DFT results

crystal & symmetry & system & method & remark & result \\
\hline
ZrSiO4 & I41/amd & B migration by the interstitial mechanism, path: the lowest for long-range travel along one line, charge +3 & DFT-HSE06 & not checked against measurements & migration barrier 0.57 eV; migration volume (positive if pressure raises the barrier) 1.8 Å3; slope of migration energy vs. tensile biaxial strain in the (001) plane -57 meV/%; minimum strain derivative of the migration barrier over orientations, uniaxial stress along [100] (tensile strain positive) -39 meV/%; highest change in migration barrier per unit tensile strain over all orientations, uniaxial stress along [100] -16 meV/% \\
diffusion of the Ge interstitial or interstitialcy along the Σ19 (331)[1-10] symmetric tilt grain boundary in diamond-cubic Si & - & with charge 0 & DD-PBE0 & not checked against measurements & migration energy barrier in the [1-10] direction 0.34 eV; migration energy barrier in the [11-6] direction 1.84 eV; minimum migration barrier over directions, relative to the bulk value -0.21 eV; migration barrier in the easiest direction minus the bulk's, plus the segregation energy -1.62 eV \\
hexagonal lanthana & P-3m1 & oxygen-vacancy-assisted migration of oxygen-site fluorine, path: the lowest for long-range travel within one plane, charge +3 & DFT-PBEsol & the pair may not be bound; not checked against measurements & migration barrier 0.66 eV \\
the Al vacancy on Al-terminated L12 Al3Sc(210) & - & ideal cut, lowest-energy termination & DFT-r2SCAN & this method missed its lab check on pure metals' adatoms; its lowest form is 2 × Al vacancy plus Al adatom; a lower path may exist; a lower form of the defect may exist; uses lower magnetic states in which it wasn't relaxed; this ideal face wouldn't be stable in equilibrium & migration barrier across [001] 1.49 eV; saddle-point energy Esp for jumps transverse to [001], measured from the unreconstructed defect 1.48 eV \\
beta-Si3N4 & P63/m & Ca migration by the interstitial mechanism, path: the lowest for long-range travel along one line, charge +2 & DFT-PBEsol & not checked against measurements & migration barrier 0.16 eV; migration volume (positive if pressure raises the barrier) 0.5 Å3; slope of migration energy vs. tensile biaxial strain in the (001) plane -25 meV/%; change in migration barrier per unit tensile strain, uniaxial stress along [100] -7 meV/% \\
Al vacancy on Al/Sc-terminated C15 Al2Sc(110) & - & most stable bulk-truncated termination & RPBE & the same calculation in r2SCAN missed its lab check on pure metals' adatoms; its lowest form is Al vacancy plus Al on Sc's site plus Sc on Al's site; uses lower magnetic states in which it wasn't relaxed; this ideal face wouldn't be stable in equilibrium & activation energy for migration along [-110] 0.69 eV; ΔEf + ΔEm for diffusive transport along [-110], stoichiometric crystal at 300 °C 1.55 eV; transition state energy ETS along [-110] with the unreconstructed defect as the energy zero 0.69 eV; migration barrier across [-110] 1.95 eV; Arrhenius activation energy for diffusion (formation + migration) at right angles to [-110], stoichiometric material at 300 °C 2.81 eV; saddle-point energy Esp for jumps transverse to [-110], measured from the unreconstructed defect 1.95 eV \\
the Al adatom on Ca-terminated C15 Al2Ca(100) & - & ideal cut, lowest-energy termination & DFT-r2SCAN & this method missed its lab check on pure metals' adatoms; uses lower magnetic states in which it wasn't relaxed; this ideal face wouldn't be stable in equilibrium & E_mig along the slower of two orthogonal surface directions 0.92 eV; activation energy of diffusion, formation plus migration (along the slower of two perpendicular surface axes, stoichiometric crystal at 300 °C) 1.18 eV; fast-axis migration energy (faster of two orthogonal surface axes) 0.81 eV; activation energy of diffusion, formation plus migration (along the faster of two perpendicular surface axes, stoichiometric crystal at 300 °C) 1.08 eV \\
tetragonal WSi2 (tungsten disilicide) & I4/mmm & tantalum diffusing by the vacancy mechanism, on the W sublattice, in a pair with one W vacancy & PBEsol on r2SCAN geometries & not checked against measurements; a structure wasn't relaxed in its final electronic state; an upper bound; activation energies built on it missed their lab check & barrier to migration parallel to the (001) plane 6.97 eV; Em (3D), upper bound 9.85 eV; highest transition-state energy among the impurity hops, referenced to the ground-state impurity–vacancy complex 6.45 eV \\
adsorbed atomic Nb on Al-terminated Al3Nb(103) (D0_22 structure) & - & most stable bulk-truncated termination & DFT-PBEsol & the same calculation in r2SCAN missed its lab check on pure metals' adatoms; its lowest form is Nb on Al's site plus Al adatom; uses lower magnetic states in which it wasn't relaxed; this ideal face wouldn't be stable in equilibrium & activation energy for migration along [010] 1.19 eV; ΔEf + ΔEm for diffusive transport along [010], stoichiometric crystal at 300 °C 2.57 eV; transition state energy ETS along [010] with the unreconstructed defect as the energy zero 0.82 eV \\
hexagonal WC (tungsten carbide) & P-6m2 & lithium interstitial migration & RPBE on r2SCAN geometries & not checked against measurements & barrier to migration parallel to the (001) plane 4.94 eV; Em (3D), upper bound 5.48 eV; formation energy of the highest transition state for Li migration, referenced to bulk Li 7.61 eV \\
alpha-quartz SiO2 & P3221 & Zn migration by the interstitial mechanism, path: the lowest for long-range travel along one line, charge +2 & DFT-HSE06 & not checked against measurements & migration barrier 0.10 eV; migration volume (positive if pressure raises the barrier) -4.1 Å3; slope of migration energy vs. tensile biaxial strain in the (001) plane 5 meV/%; minimum strain derivative of the migration barrier over orientations, uniaxial stress along [100] (tensile strain positive) -10 meV/%; highest change in migration barrier per unit tensile strain over all orientations, uniaxial stress along [100] 27 meV/% \\
C & Fd-3m & H migration by the interstitial mechanism, path: the lowest for long-range travel, charge +1 & DFT-r2SCAN & - & migration barrier 0.20 eV \\
diffusion of the pair of substitutional Cr and a vacancy on Al sites in bulk corundum Al2O3 & - & with charge -3 & DFT-HSE06 & not checked against measurements; no finite-size charge correction & migration energy 2.98 eV \\
Ti2N & P42/mnm & Ge migration by the vacancy mechanism, on Ti's site, paired with a vacancy of Ti & PBEsol on r2SCAN geometries & not checked against measurements; activation energies built on it missed their lab check & diffusion barrier along [001] 2.77 eV; Em (3D), upper bound 3.07 eV; highest transition-state energy among the impurity hops, referenced to the ground-state impurity–vacancy complex 1.06 eV \\
trigonal Ta2N (ditantalum nitride) & P-31m & molybdenum interstitial migration & DFT-r2SCAN & not checked against measurements; a lower, disordered structure isn't counted & barrier to migration parallel to the (001) plane 0.89 eV; 3D migration barrier 0.99 eV; formation energy of the highest transition state for Mo migration, referenced to bulk Mo 9.26 eV \\
diffusion of the Ni vacancy along the coincidence interface of Si-terminated NiSi2(111) with Ti-terminated TiN(111) & - & 7:12 coincidence cell, rotation angle 10.9°, TiN strained by -2.8% and -2.8% & DFT-PBEsol & the same calculation in r2SCAN missed its lab check; an idealized interface & migration energy barrier in the [-101] direction 1.44 eV; migration energy barrier in the [1-21] direction 1.44 eV; minimum migration barrier over directions, relative to the bulk value -0.71 eV; migration barrier in the easiest direction minus the bulk's, plus the segregation energy -1.08 eV \\
Ru self-adatom on hcp Ru(10-12) & - & most stable bulk-truncated termination & DFT-r2SCAN & this method missed its lab check; uses lower magnetic states in which it wasn't relaxed & activation energy for migration along [010] 0.93 eV; sum of the formation and migration energies for diffusion along [010] 1.24 eV; migration barrier across [010] 1.87 eV; sum of the formation and migration energies for diffusion across [010] 2.18 eV \\
surface V_Ti on TiSi(001) (FeB prototype, Si/Ti termination) & - & most stable bulk-truncated termination & DFT-PBEsol & the same calculation in r2SCAN missed its lab check on pure metals' adatoms; a lower path may exist; this ideal face wouldn't be stable in equilibrium & migration barrier across [010] 2.79 eV; Arrhenius activation energy for diffusion (formation + migration) at right angles to [010], stoichiometric material at 300 °C 3.65 eV \\
orthorhombic Ni2Si (dinickel silicide) & Pnma & nickel–silicon divacancy & RPBE & the same calculation in r2SCAN missed its lab check on diffusion in compounds; a lower path may exist & energy barrier for migration in the a direction, Em 0.89 eV; Qa (E_f + Em), stoichiometric crystal at 300 °C 2.48 eV; diffusion barrier along [100] with the lowest metastable state along the pathway as the energy zero 0.82 eV; migration energy along the b axis 0.91 eV; Qb (formation plus migration), stoichiometric composition at 300 °C 2.50 eV; diffusion barrier along [010] with the lowest metastable state along the pathway as the energy zero 0.82 eV \\
fcc aluminum & - & hydrogen interstitial migration, path: the lowest for long-range travel & DFT-r2SCAN & - & migration barrier 0.21 eV \\
orthorhombic YSi (yttrium monosilicide) & Cmcm & Si–vacancy pair on the Y sublattice & RPBE & the same calculation in r2SCAN missed its lab check on diffusion in compounds; a lower path may exist & migration energy along the c axis 1.50 eV; Q∥c (formation plus migration), stoichiometric crystal at 300 °C 5.66 eV; migration energy along c, referenced to the lowest-energy metastable state on the migration path 1.38 eV \\
3C-gallium(III) phosphide & - & aluminum interstitial migration, path: the lowest for long-range travel, charge +1 & DFT-HSE06 & not checked against measurements & migration barrier 1.28 eV \\
La vacancy in the terminating La layer of C15-structured Al2La(331) & - & most stable bulk-truncated termination & DFT-PBEsol & the same calculation in r2SCAN missed its lab check on pure metals' adatoms; this ideal face wouldn't be stable in equilibrium & activation energy for migration along [-110] 2.10 eV; ΔEf + ΔEm for diffusive transport along [-110], stoichiometric crystal at 300 °C 2.94 eV \\
Ta & Im-3m & Mo migration by the vacancy mechanism, on Ta's site, paired with a vacancy of Ta & RPBE on r2SCAN geometries & not checked against measurements & 3D migration barrier 1.21 eV; highest transition-state energy among the impurity hops, referenced to the ground-state impurity–vacancy complex 1.21 eV; Eb(solute–vacancy), with Eb > 0 for attraction 0.10 eV \\